Calculated properties

Crystal  Symmetry  Case  Functional  Result  observed
intermetallic Ti6RhCu  I4/mmm, No. 139  (100) facet, 6.4 Å thick film  r2SCAN  computed band gap 0.00 eV  -
Ta2N  P-31m  Ru substituting for Ta, 1 in 18  r2SCAN  density of states within about 0.4 eV of the Fermi level 0.400 states/eV per atom  -
intermetallic Ti3Ru4Al  Pmmm, No. 47  substitutional Fe on the Ru site (Fe_Ru) (next to 4 Al and 4 Ti), site fraction 1/16  r2SCAN  density of states within about 0.4 eV of the Fermi level 0.408 states/eV per atom  -
Ge1 Ni2 O4  Fd-3m, No. 227  -  SOGGA11-X  computed widest gap near the Fermi level 6.232 eV; computed gap between filled and empty levels 6.232 eV; largest spin moment on one atom 1.749 μB  ordered moment = 2.2 μB (cubic, for Ni, 4.2 K)